With PBEsol, we obtain for AlB2N3 [P63/mmc] (at 6 GPa) an effective mass of electrons of 0.45 mₑ.
Calculations on Ti2LaNaO6 [#123] with rVV10+U (remark: doubtful) yield an effective mass of electrons of 0.72 mₑ.
With PBE, we obtain for HInO2 [#31] ((001)-plane biaxial strain: -3.6%, cell clamped out of plane) an effective mass of electrons of 0.25 mₑ.
Calculations on orthorhombic MgSiN2 ((010)-plane biaxial strain: +2%, cell clamped out of plane) with PBEsol yield an effective mass of electrons of 0.34 mₑ.